According to GGA-PBEsol, Ag2 Cd2 K2 S1 Se3 (P1) has an electron effective mass m* of 0.32 mₑ.
At the DFT-LDA level, TeSnO4 (P213) shows an electron effective mass m* of 0.94 mₑ.
At the GGA-PBEsol level, Mg1 O2 Zn1 (R3m) (biaxial ε∥ = -1%, (0001) plane) shows an electron effective mass m* of 0.24 mₑ.
At the r²SCAN level, Ag1 As1 Na2 Te4 (I-4) (remark: doubtful) shows an electron effective mass m* of 0.93 mₑ.
According to GGA-PBEsol, Ag2 F1 Li1 O4 S1 (P-42m) has an electron effective mass m* of 0.48 mₑ.
At the LAK level, As1 Ca4 Mg2 Sb3 (Cm) shows an electron effective mass m* of 0.33 mₑ.
At the DFT-LDA level, Al1 As1 Ca1 O1 (P63mc) shows an electron effective mass m* of 0.31 mₑ.
At the GGA-PBEsol level, Ba1 Br5 Sb1 Sr3 (Imm2) shows an electron effective mass m* of 0.38 mₑ.